Computed values

At the r²SCAN level, orthorhombic Cs3RbH4Po4 (space group Imm2) shows an average distance d_avg from Cs to the 4 nearest atoms of 3.371 Å.